Simulation summary

When Ti5VCo6 (No. 71) is calculated with r2SCAN, the heat of formation is -0.37 eV/atom.
When C13SbN2H11Br2 (No. 8) is calculated with r2SCAN+rVV10, the N 2p electron count per atom (filled states) is 3.4, the DOS-weighted average of E − E_VBM over occupied N 2p states is -5.33 eV, the H 1s electron count per atom (filled states) is 0.6, the DOS-weighted average of E − E_VBM over occupied H 1s states is -5.75 eV, the C 2p electron count per atom (filled states) is 2.7 and the DOS-weighted average of E − E_VBM over occupied C 2p states is -5.24 eV.
We ran r2SCAN on MoZn3 (Cmmm) and found that its ħω_p (intraband, unscreened) is 3.28 eV, its lowest principal unscreened plasma frequency is 2.90 eV, its ħω of the lowest plasmon is 14.50 eV, its absorptance averaged over the solar spectrum in the opaque limit is 45 %, its visible light transmittance of a 10 nm film is 21 % and its width of the energy range where the principal components of Re ε differ in sign is 0.00 eV.
When LiCa2Fe2N3 (No. 15) is calculated with r2SCAN, the net magnetization is 0.00 μ_B/atom.